compound  space group  case  method  result
scandium indium yttrium nitride (ScIn2YN4)  P3m1  +3% biaxial strain parallel to (11-20)  PBEsol  E_strained − E_unstrained 13.03 meV atom⁻¹; mean in-plane normal stress in the tension-positive convention 4.857 GPa
cadmium zinc vanadium oxide (CdZnV2O7)  C2  +0.75% biaxial strain parallel to (001)  LDA  E_strained − E_unstrained 0.284 meV atom⁻¹; mean in-plane normal stress in the tension-positive convention 0.722 GPa
ordered ZnS0.5Se0.5  P63mc  +3% biaxial strain parallel to (0001)  PBE  E_strained − E_unstrained 14.54 meV atom⁻¹; mean in-plane normal stress in the tension-positive convention 3.518 GPa
ordered W0.75Mo0.25O3  I4mm  +2% [110] uniaxial strain  PET-OMat-S (machine-learned potential)  E_strained − E_unstrained 3.793 meV atom⁻¹; longitudinal stress in uniaxial tension (+) or compression (−) 4.234 GPa
MnCoNi6 intermetallic  P4/mmm  -2% [110] uniaxial strain  MEAM (force field)  E_strained − E_unstrained 3.428 meV atom⁻¹; longitudinal stress in uniaxial tension (+) or compression (−) -5.101 GPa
ordered W0.5Mo0.5  Imma  ε = +2.4% along [010], all other strain components zero  PET-MAD-S 1.6 (machine-learned potential)  E_strained − E_unstrained 10.06 meV atom⁻¹; longitudinal stress in uniaxial tension (+) or compression (−) 8.315 GPa
WTe2  -  sheet, -0.8% uniaxial strain in its plane, at right angles to a shortest lattice vector  PW91  E_strained − E_unstrained 0.663 meV atom⁻¹; uniaxial stress as force per unit width (positive for tension) -0.711 N/m
Ga3Al2Sb3Bi2  R3m  +1% biaxial strain parallel to (0001)  PBEsol  E_strained − E_unstrained 1.779 meV atom⁻¹; mean in-plane normal stress in the tension-positive convention 0.995 GPa
In3GaTeSe3  P3m1  +2.25% [11-20]/[1-100] shear strain  PBE+D3  E_strained − E_unstrained 1.006 meV atom⁻¹; shear stress component 0.475 GPa
sodium niobium oxide (NaNbO3)  R3m  +0.8% [0001] uniaxial strain  MACE-MPA-0+D3(BJ) (machine-learned potential)  E_strained − E_unstrained 0.380 meV atom⁻¹; longitudinal stress in uniaxial tension (+) or compression (−) 1.179 GPa
6H-ZnS  -  -1.6% biaxial strain parallel to (0001)  Stillinger-Weber (force field)  E_strained − E_unstrained 3.961 meV atom⁻¹; mean in-plane normal stress in the tension-positive convention -2.245 GPa
Hf2SnGeO8  Cmmm  -0.5% biaxial strain in the (001) plane  MACE-MPA-0 (machine-learned potential)  E_strained − E_unstrained 0.578 meV atom⁻¹; mean in-plane normal stress in the tension-positive convention -1.562 GPa